Computed values

r2SCAN+rVV10 run on amorphous SiO2 with 4.1 OH per nm², reaction [C4H10O3P]* + Mo(CO)6 → [C4H10O3P]Mo(CO)5* + CO at a full inhibitor layer of butylphosphonic acid (bound by BuPO3H2 + OH* → PC4H10O3* + H2O; 3.4 per nm²), 1.45 nm² cell (remark: an unconfirmed saddle; one patch of a glass that a learned potential made; the slab has a lower form) finished: q_Bader of the reacting O atom at the transition state = -1.53 e, q_Bader of the reacting Mo atom at the transition state = 1.44 e, q_Bader of the reacting C atom at the transition state = 1.18 e
LAK on r2SCAN geometries run on low-density amorphous InGaZnO4 (5.24 g/cm³), Zn atom (bonded to 3 O at 1.86 to 1.93 Å), quenched sample no. 1, free of defects (remark: such values missed their lab check; a learned potential made the glass) finished: ⁶⁷Zn C_Q = 50.9 MHz
PBEsol on rescaled r2SCAN geometries (VASP) run on ruthenium [Fm-3m], substitutional As on the Ru site at the (111) intrinsic stacking fault (remark: not checked against measurements; the reference site may not be converged) finished: E_seg at the site nearest the fault plane, negative for binding = 0.499 eV, ΔE_seg (most favorable site near the fault, negative = segregation favored) = -0.033 eV
r²SCAN run on monoclinic hafnium oxide [P21/c], complex formed by a Ba substitutional on Hf and a N substitutional on O, charge -1, at a 3-fold site of O, C1 symmetry, local vibrational mode: the only one, mainly a stretch of O-N (remark: its lab check passed, but had no case like this) finished: ν_harm(¹⁵N) − ν_harm(¹⁴N) for isotopic substitution of the defect N = -18.7 cm-1, Δω_harm (¹⁶O → ¹⁸O at an O site 1.50 Å from the defect N) = -14.0 cm-1
PBEsol run on Si(001)-(2×1) slab with the remaining surface sites passivated by hydrogen, band of the wag of SbH2 bonded to Ge (one mode per cell) at the reacting site after the step SbH3(g) → SbH2* + H* (at the two atoms of one dimer (bare Ge and bare Ge)), 2.4 nm² supercell (remark: not checked against measurements; the product may have lower forms) finished: IR intensity per cell with the field normal to the surface = 13 km/mol
optB88-vdW//rev-vdW-DF2 run on the reaction MoH2Cp2* → MoHCp2* + H* on Mo(111) (remark: this method puts whole depositions too far uphill) finished: reaction energy with each species adsorbed separately = -1.57 eV
RPBE run on CaCu5-type Cu5Y (remark: not checked against measurements) finished: combined area of the spin-up and spin-down Fermi surfaces = 30.5 Å⁻², average Fermi velocity = 6.68 ×10⁵ m/s, density of states at the Fermi level = 0.472 states/(eV atom)
r2SCAN+rVV10 run on ZrO2:Mg (Pca2₁, 3.12% cation-site substitution, 1.56% of O sites vacant for charge balance), in-plane cell vectors of the polar phase's (111) plane scaled by +3% biaxial strain, own orientation of lowest energy, one special quasi-random Zr31MgO63 cell (remark: the best-oriented polar phase is strongly distorted) finished: cell volume per cation = 34.94 Å³, mean in-plane stress (tensile positive) = 7.8 GPa
r2SCAN ΔSCF on r2SCAN+rVV10 geometries run on bare W(110), C atom (in C2H5; bonded to 3 H and C, and to W of the surface) of reacted ZnEt2 (split into C2H5Zn (on W) and C2H5 (on W)), coverage 0.88 per nm² (remark: not checked against measurements; other products may be lower) finished: C 1s binding energy plus adsorbate-free surface work function, minus the 1s binding energy of C bonded to 3 H and C in gaseous diethylzinc = -0.49 eV, initial-state part of the C 1s shift (relative to C bonded to 3 H and C in gaseous ZnEt2, after adding the adsorbate-free surface's work function) = 2.38 eV, final-state (screening) part of the C 1s shift (relative to C bonded to 3 H and C in gaseous ZnEt2, after adding the adsorbate-free surface's work function) = -2.87 eV